Simulation summary

Crystal; Symmetry; observed; Functional; Result
Ge2N2Sr3; P2_1/m; -; DFT (r2SCAN); "daylight through a 10 nm film 51 %; width of hyperbolic range 0.80 eV; mean interband ε2 from 800 to 2500 nm 1.0"
Tm2V2O7; Fd-3m; -; r2SCAN+U; "other spins edge below the valence band top 1.22 eV; other spins edge above the conduction band bottom 1.00 eV"
N2H3I3; P21/m; N2H3I3 (Pnma): density = 3.5 g/cm³ (single crystal), formation enthalpy = 146 kJ/mol (298 K); r2SCAN+rVV10; "energy above hull 397 meV/atom; cohesive energy 2.52 eV/atom; density 4.21 g/cm³; formation energy with spin-orbit coupling 0.100 eV/atom"
Na4Se4Si; Pnma; -; r2SCAN+rVV10; "bulk over shear modulus 1.83; longitudinal sound speed 3.51 km/s; transverse sound speed 1.97 km/s; mean sound speed 2.20 km/s; Debye temperature 223 K; minimum lattice thermal conductivity 0.48 W/(m K)"
Ba3Ga9Pt2; Immm; -; DFT (r2SCAN); "plasma frequency 3.33 eV; rms Fermi velocity 5.08 ×10⁵ m/s; resistivity times mean free path 24.8 ×10⁻¹⁶ Ω m²; lowest plasma frequency 3.11 eV; highest plasma frequency 3.70 eV; resistivity times mean free path along best axis 20.8 ×10⁻¹⁶ Ω m²"
Cl8LiTlY2; P2/m; -; r2SCAN+rVV10; "field gradient Vzz (Y) -6.88 ×10²¹ V/m²; field gradient's asymmetry (Y) 0.93"
Cu3LaO12Ti4; Im-3; -; r2SCAN+U; "plasma frequency 1.38 eV; rms Fermi velocity 1.60 ×10⁵ m/s; resistivity times mean free path 42.3 ×10⁻¹⁶ Ω m²; spin polarisation of current -100 %"
KFe3(CO3)4; C2; -; r2SCAN+U; "energy above hull 35 meV/atom; density 3.43 g/cm³"